First-principles data

* Ga₃RuCa₂(101̄0) surface (No. 194), 4.7 Å thin film: r2SCAN meta-GGA mean distance to the nearest neighbour 2.728 Å, distance between the film's outermost nuclei 3.325 Å, shortest distance between two atoms 2.558 Å
* RuScK₂O₆ (No. 225): optB86b-vdW density of states within about 0.4 eV of the Fermi level 0.401 states/eV per atom
* Zn₃LaMg₂ (No. 191): optB88-vdW density of states within about 0.4 eV of the Fermi level 0.468 states/eV per atom
* Ge7SSe2Te4 (Cm), As substituting for Te (site 2 of 4), 1 in 12: HSE06 hybrid DFT calculated widest gap near the Fermi level 0.492 eV, calculated gap between filled and empty levels 0.000 eV